First-principles data

Calculations on the band of the O-H stretch of hydrogen-bonded OH bonded to two Al (2 modes per cell) at the reacting site before the step O-H* + HfCl4 → O-HfCl3* + HCl on hydroxylated alpha-Al2O3 (0001) carrying 15.3 × 10¹⁴ bridging OH/cm² (cell area 1.4 nm²) with rev-vdW-DF2 yield a mean bond distance of the stretching bonds of 0.986 Å.
Calculations on the band of the Si-C stretch of CH3 bonded to Si (mixed with the wag of SiH2 bonded to C and Ge; one mode per cell) at the reacting site after the step SiH3CH3(g) → SiH2CH3* + H* (at the two atoms of one dimer (bare Si and bare Ge)) on clean Si(001)-(2×1) surface (cell area 2.4 nm²) with PBEsol (remark: the product may have lower forms) yield a mean bond distance of the stretching bonds of 1.872 Å.
With r2SCAN+rVV10, we obtain for the band of the Si-H stretch of SiH bonded to three C (mixed with the Si-H stretch of SiH3 bonded to C; the lower in wavenumber of 2 such; 2 modes per cell) at the reacting site after the step SiH4(g) → SiH3* + H* (at two bonded surface atoms (bare Si and bare C)) on 4H-SiC(11-20) slab with H atoms on the remaining surface sites (cell area 1.1 nm²) (remark: the product may have lower forms) a mean bond distance of the stretching bonds of 1.489 Å, a Cartesian force constant of the bonded pair projected onto the bond axis of 15.5 eV/Å² and a fraction of the band's vibrational character from the assigned motion of 75 %.
With r2SCAN+rVV10, we obtain for the band of the Mo-O stretch of O bonded to Mo and Si (mixed with the Si-O stretch of O bonded to Mo and Si; one mode per cell) at the reacting site after the step O-MoCl4* + H2O → O-MoCl3(OH)* + HCl (earlier: MoCl5 binds at O-H and loses Cl as HCl) on α-cristobalite SiO2(101) with 4.9 single silanols per nm² (1.6 nm² cell) (remark: the product may have lower forms) a mean bond distance of the stretching bonds of 1.807 Å, a Cartesian force constant of the bonded pair projected onto the bond axis of 26.8 eV/Å² and a fraction of the band's vibrational character from the assigned motion of 36 %.